| Formula | Space group | Theory | Remark | Magnetic moment [Bohr magnetons per atom] |
|---|---|---|---|---|
| hexagonal CsTi<sub>2</sub>W<sub>7</sub>Si<sub>18</sub>N<sub>36</sub> | P-6m2, hexagonal | r2SCAN | - | 0.01 |
| rhombohedral Ag<sub>2</sub>GeTeO<sub>6</sub> | R3, rhombohedral | r2SCAN+rVV10 | - | 0.00 |
| monoclinic Mg<sub>2</sub>HfTiPd<sub>4</sub>Cd<sub>2</sub> | C2/m, monoclinic | r2SCAN | - | 0.00 |
| tetragonal Na<sub>2</sub>ZnGeO<sub>4</sub> | I-4, tetragonal | HSE06 | - | 0.00 |
| tetragonal TaNi<sub>5</sub>Te<sub>2</sub> | I4/mmm, tetragonal | r2SCAN | - | 0.00 |
| orthorhombic PbSc<sub>2</sub>Se<sub>4</sub> | Pnma, orthorhombic | r2SCAN+rVV10 | - | 0.00 |
| orthorhombic strontium metasilicate | P2<sub>1</sub>2<sub>1</sub>2<sub>1</sub>, orthorhombic | r2SCAN+rVV10 | - | 0.00 |
| La2PtSe2 | Pnma | r2SCAN+rVV10 | - | 0.00 |
| monoclinic CaLu<sub>2</sub>ZrSeS<sub>5</sub> | Cm, monoclinic | r2SCAN+rVV10 | - | 0.00 |
| monoclinic calcium strontium orthosilicate | P2<sub>1</sub>/c, monoclinic | r2SCAN+rVV10 | - | 0.00 |
| orthorhombic W<sub>3</sub>Te<sub>3</sub>Se<sub>2</sub>S | Pnnm, orthorhombic | r2SCAN+rVV10 | - | 0.00 |
| orthorhombic MgBe<sub>2</sub>SeS<sub>2</sub> | Imm2, orthorhombic | r2SCAN+rVV10 | - | 0.00 |
| ScMo4N6 | P-31m | r2SCAN | - | 0.00 |
| rhombohedral Sr<sub>3</sub>Bi<sub>2</sub>Al<sub>2</sub>O<sub>3</sub> | R32, rhombohedral | r2SCANh | - | 0.00 |
| monoclinic holmium tritelluride | P2<sub>1</sub>, monoclinic | r2SCAN+D4 | 4f moments left out | 0.00 |
| monoclinic Dy<sub>2</sub>Pt<sub>2</sub>O<sub>7</sub> | P2<sub>1</sub>, monoclinic | r2SCAN | 4f moments left out | 0.00 |